ZrTaSn2S8 (P2/m), Sb substituting for Sn (site 2 of 2), 1 in 4 by rVV10 → energy of substitution 0.96 eV
MgZrIn$_{6}$ (P4/mmm, #123), Ag-for-Mg substitution, site fraction 1/4 by r²SCAN → energy of substitution 0.59 eV
CoNi$_{3}$Cu$_{4}$ (P4mm, #99), Mg-for-Cu substitution (site 2 of 3), site fraction 1/16 by r2SCAN+rVV10 (remark: doubtful: it includes the strain energy of another functional's geometry) → energy of substitution 0.02 eV
CaMgLa$_{2}$ (P4/mmm, #123), Zr-for-Ca substitution, site fraction 1/8 by HSE06 → energy of substitution 1.49 eV
TaV3Mo4 (Pmmm), Ti substituting for V (site 1 of 2), 1 in 12 by PBEsol → energy of substitution 0.22 eV
La3Pd2NiSn3 (P31m), Ga substituting for Sn, 1 in 9 by PET-OMAD-S (machine-learned potential) → energy of substitution 0.40 eV
Ti4N3 (Cmmm), Sn substituting for Ti (5-fold site), 1 in 16 by HSE06 → energy of substitution 6.31 eV
rock-salt TiC, Re-for-Ti substitution, site fraction 1/16 by r2SCAN-L (remark: doubtful) → energy of substitution 2.37 eV
A15 Mo$_{3}$Sn, Cu-for-Mo substitution, site fraction 1/24 by MACE-MPA-0 (machine-learned potential) → energy of substitution 1.09 eV
ZrCo2Zn (Fm-3m), Ni substituting for Co, 1 in 16 by r²SCAN → energy of substitution -0.27 eV
TiO (P-62m), Nb substituting for Ti (3-fold site), 1 in 18 by r2SCAN+SOC (remark: doubtful: it includes the strain energy of another functional's geometry) → energy of substitution 1.74 eV
kesterite Cu$_{2}$ZnGeTe$_{4}$, Al-for-Ge substitution, site fraction 1/5 by PET-OMAD-S (machine-learned potential) → energy of substitution -0.96 eV
NiAs-type MgTe (P63/mmc), V substituting for Mg, 1 in 36 by r²SCAN → energy of substitution 0.85 eV
TiNi$_{5}$Si (P4/mmm, #123), Fe-for-Ni substitution (12-fold site), site fraction 1/20 by MACE-MPA-0 (machine-learned potential) → energy of substitution 0.64 eV
gamma-Nb$_{4}$N$_{3}$ (I4/mmm, #139), Al-for-Nb substitution (5-fold site), site fraction 1/20 by PBEsol → energy of substitution 0.89 eV
La$_{2}$Pd$_{3}$AuSb$_{4}$ (C222, #21), Pb-for-Sb substitution (site 2 of 3), site fraction 1/12 by vdW-DF-cx (remark: doubtful: it includes the strain energy of another functional's geometry) → energy of substitution 0.50 eV